{"compound": "AuFeSb4", "space_group": "No. 10", "system": "(110) surface plane, 6.3 Å film", "method": "r2SCAN", "surface formation energy [J/m2]": 0.6}